First-principles data

crystal; symmetry; functional; plasma frequency spread Δωp (max − min) [eV]
Lu4PbC2Sb; P63/mmc; r²SCAN+rVV10; 5.25
Sr2Ni5Ge3; R-3m; derived from a sum over the Fermi surface (r²SCAN on LDA's structure, without spin-orbit coupling); 5.49